Simulation summary

harmonic transition-state theory on optB88-vdW//rev-vdW-DF2 run on reaction IrCp(CO)2* → Ir(CO)2* + (Cp)* on Ir(111) precovered with 5.0 O per nm², 1.61 nm² cell (remark: the same calculation in rev-vdW-DF2 missed its lab check on clean surfaces' barriers; DFT didn't follow the whole path; may be too fast, as any rise to the separated fragments isn't counted) finished: common logarithm of the reaction probability per surface collision from the gas phase at 300 °C, layer blocking not included = 0.0
harmonic transition-state theory on optB88-vdW//rev-vdW-DF2 run on reaction MoH2(EtCp)2* → MoH2(cyclo[C(CHCH3)CHCHCHCH])(EtCp)* + H* on Mo(110) precovered with 9.1 O per nm², 1.75 nm² cell (remark: the same calculation in rev-vdW-DF2 missed its lab check on clean surfaces' barriers; may be too fast, as any rise to the separated fragments isn't counted) finished: common logarithm of the reaction probability per surface collision from the gas phase at 300 °C, layer blocking not included = 0.0
harmonic transition-state theory on r2SCAN+rVV10//rev-vdW-DF2 run on reaction AlCl3* → AlCl2* + Cl* on Al-terminated γ-TiAl(110) precovered with 3.7 CH3CH(CH3)O per nm², 1.37 nm² cell (remark: the same calculation in rev-vdW-DF2 missed its lab check on clean surfaces' barriers; the layer rearranges into a higher form than its reference, and a lower one may exist; the search may have missed a lower arrangement of the layer; any barrier to entering the layer is left out; no saddle, as the path falls straight to the products; the slab's lower magnetic state isn't used; may be too fast, as any rise to the separated fragments isn't counted) finished: common logarithm of the reaction probability per surface collision from the gas phase at 300 °C, layer blocking not included = 0.0
harmonic transition-state theory on RPBE//rev-vdW-DF2 run on reaction Rh(acac)(cod)* → Rh(cod)* + acac* on Rh(111) precovered with 7.6 O per nm², 1.57 nm² cell, acac: acetylacetonate, cod: 1,5-cyclooctadiene (remark: the layer has a lower arrangement that the search missed; the layer rearranges into a higher form than its reference, and a lower one may exist; the search may have missed a lower arrangement of the layer; may be too fast, as any rise to the separated fragments isn't counted) finished: common logarithm of the reaction probability per surface collision from the gas phase at 300 °C, layer blocking not included = -28.1
harmonic transition-state theory on r2SCAN+rVV10//rev-vdW-DF2 run on reaction Co(tmeda)Cl2* → Co(CH3N(CH2)CH2CH2N(CH3)CH3)Cl2* + H* on Co/Si-terminated CoSi(100) precovered with 2.6 N(CH3)2 per nm², 1.56 nm² cell, tmeda: tetramethylethylenediamine (remark: the same calculation in rev-vdW-DF2 missed its lab check on clean surfaces' barriers; the barrier may be far too high, as the path may not begin at the reactant's lowest pose; any barrier to entering the layer is left out; the slab's lower magnetic state isn't used; may be too fast, as any rise to the separated fragments isn't counted) finished: common logarithm of the reaction probability per surface collision from the gas phase at 300 °C, layer blocking not included = -5.8
harmonic transition-state theory on RPBE//rev-vdW-DF2 run on the reaction Ru(chd)(CO)3* → Ru(chd)(CO)2* + CO* on Ru(0001) precovered with 7.5 CO per nm², 1.59 nm² cell, chd: 1,3-cyclohexadiene (remark: may be too fast, as any rise to the separated fragments isn't counted) finished: common logarithm of the reaction probability per surface collision from the gas phase at 300 °C, layer blocking not included = -15.8
harmonic transition-state theory on r2SCAN+rVV10//rev-vdW-DF2 run on reaction Al(CH3CH(CH2)CH3)3* → Al(CH3CH(CH2)CH3)2* + CH3CH(CH2)CH3* on Al-terminated RuAl(100) precovered with 1.9 (EtCp) per nm², 1.61 nm² cell (remark: the same calculation in rev-vdW-DF2 missed its lab check on clean surfaces' barriers; counts from the reactant's rearranged layer; the top may be too high, as its layer is in a higher form than the reactant's; the search may have missed a lower arrangement of the layer; any barrier to entering the layer is left out; may be too fast, as any rise to the separated fragments isn't counted) finished: common logarithm of the reaction probability per surface collision from the gas phase at 300 °C, layer blocking not included = -9.1
harmonic transition-state theory on rev-vdW-DF2 run on reaction SiH3Cl* → SiH3* + Cl* on Ru/Si-terminated CsCl-type RuSi(110) precovered with 13.4 O per nm², 0.97 nm² cell (remark: this method missed its lab check on clean surfaces' barriers; the layer has a lower arrangement that the search missed; the barrier may be too high, as the path starts above the reactants' lowest state; the surface itself rearranges; counts from the reactant's rearranged layer; the top may be too high, as its layer is in a higher form than the reactant's; may include a further rebuilding of the surface) finished: common logarithm of the reaction probability per surface collision from the gas phase at 300 °C, layer blocking not included = -23.5
harmonic transition-state theory on RPBE//rev-vdW-DF2 run on splitting of adsorbed SiH3Cl into adsorbed SiH3 and one Cl adatom on the Si-terminated (112) face of tetragonal WSi2 precovered with chlorine at an areal density of 8.0 atoms/nm², 1.24 nm² cell (remark: the layer has a lower arrangement that the search missed; the surface itself rearranges; may include a further rebuilding of the surface) finished: common logarithm of the reaction probability per surface collision from the gas phase at 300 °C, layer blocking not included = -35.4
harmonic transition-state theory on RPBE//rev-vdW-DF2 run on splitting of surface-bound SiH2I2 into adsorbed SiHI2 and one hydrogen adatom on the silicon-terminated (10-12) face of NbSi2 precovered with 9.1 chlorine atoms per square nanometer, 1.53 nm² cell (remark: the layer has a lower arrangement that the search missed; the surface itself rearranges; counts from the reactant's rearranged layer; the top may be too high, as its layer is in a higher form than the reactant's; the search may have missed a lower arrangement of the layer; may include a further rebuilding of the surface) finished: common logarithm of the reaction probability per surface collision from the gas phase at 300 °C, layer blocking not included = -28.5
harmonic transition-state theory on r2SCAN+rVV10//rev-vdW-DF2 run on RhCl(CO)2* → Rh(CO)2* + Cl* step on a RhSi(011) surface (MnP type, b < a < c) terminated by Si and precovered with 12.6 Si atoms per nm², 1.58 nm² cell (remark: the same calculation in rev-vdW-DF2 missed its lab check on clean surfaces' barriers; the saddle has no imaginary mode on a rigid slab; the search may have missed a lower arrangement of the layer; the saddle is mainly another motion than the bond's breaking; may be too fast, as any rise to the separated fragments isn't counted) finished: reactive sticking coefficient at 300 °C (log10) = 0.0
harmonic transition-state theory on rev-vdW-DF2 run on SiCl4* → SiCl3* + Cl* step on Si-terminated CoSi2(111) at an acetylacetonate (acac) precoverage of 3.4 nm⁻², 1.49 nm² cell, acac: acetylacetonate (remark: this method missed its lab check on clean surfaces' barriers; the layer has a lower arrangement that the search missed; the barrier may be too high, as the path starts above the reactants' lowest state; the surface itself rearranges; counts from the reactant's rearranged layer; the top may be too high, as its layer is in a higher form than the reactant's; the barrier may be too low, as DFT didn't follow the whole path; may be too fast, as any rise to the separated fragments isn't counted) finished: common logarithm of the reaction probability per surface collision from the gas phase at 300 °C, layer blocking not included = -9.5
harmonic transition-state theory on RPBE//rev-vdW-DF2 run on splitting of surface-bound SiH2I2 into adsorbed SiHI2 and one hydrogen adatom on the silicon-terminated (10-12) face of TaSi2 precovered with 9.2 chlorine atoms per square nanometer, 1.53 nm² cell (remark: the layer has a lower arrangement that the search missed; the surface itself rearranges; counts from the reactant's rearranged layer; the top may be too high, as its layer is in a higher form than the reactant's; may include a further rebuilding of the surface; the layer is metastable) finished: common logarithm of the reaction probability per surface collision from the gas phase at 300 °C, layer blocking not included = -32.4
harmonic transition-state theory on RPBE//rev-vdW-DF2 run on elementary step Cu(hfac)(cod)* → Cu(cyclo[CH2CH2CHCHCH2CHCHCH])(hfac)* + H* on θ-CuAl2(001) (Al termination) precovered with 1.6 CH3CH(CH2)CH3/nm², 1.83 nm² cell, cod: 1,5-cyclooctadiene, hfac: hexafluoroacetylacetonate (remark: the layer has a lower arrangement that the search missed; may be too fast, as any rise to the separated fragments isn't counted) finished: common logarithm of the reaction probability per surface collision from the gas phase at 300 °C, layer blocking not included = -13.7
harmonic transition-state theory on RPBE//rev-vdW-DF2 run on Si3H8* → SiH3SiHSiH3* + H*, Ni/Si-terminated NiSi(111), 1.3 iPr-amd nm⁻² precoverage, 1.54 nm² cell, iPr-amd: N,N'-diisopropylacetamidinate (remark: a lower path, on which other bonds change too, may exist) finished: common logarithm of the reaction probability per surface collision from the gas phase at 300 °C, layer blocking not included = -17.3